Simulation summary

DD-r2SCAN predicts that F on O's site next to interstitial H in alpha-quartz SiO2 (P3221) (net spin 0 μB at charge +2 and 1 μB at charge +1, in a metastable form at charge +1) (remark: one charge is never the lowest (negative U); the pair isn't bound at some charges; the carrier changes its orbital on the way; one vibration describes it poorly; other motions may carry the capture; from an extrapolated curve; such barriers missed their lab check, and real ones can be far lower) has a Marcus barrier for valence-band hole capture by the +1 charge state of 1.25 eV.
HISS predicts that N_i in bixbyite indium sesquioxide (total magnetic moment 0 μB for q = +3 and 1 μB for q = +2) (remark: other motions may carry the capture; one vibration describes it poorly; such barriers missed their lab check, and real ones can be far lower) has a ΔE_b for e⁻ capture (Marcus), initial charge state +3 of 0.06 eV.
DD-r2SCAN predicts that the Zn_Al–V_Al center in aluminium nitride (net magnetization 2 μB (q = -2), 1 μB (q = -3), metastable geometry for q = -3) (remark: the pair isn't bound at some charges; such barriers missed their lab check, and real ones can be far lower) has a ΔE_b for e⁻ capture (Marcus), initial charge state -2 of 1.61 eV and a Marcus barrier for valence-band hole capture by the -3 charge state of 2.22 eV.
HISS gives the W_Hf–H_i center in ordered Hf0.5Zr0.5O2 (Pc, No. 7) (net magnetization 1 μB (q = +2), 2 μB (q = +1), metastable geometry for q = +2) (remark: the pair isn't bound at some charges; the host also self-traps holes; such barriers missed their lab check, and real ones can be far lower) a Marcus barrier for valence-band hole capture by the +1 charge state of 1.62 eV.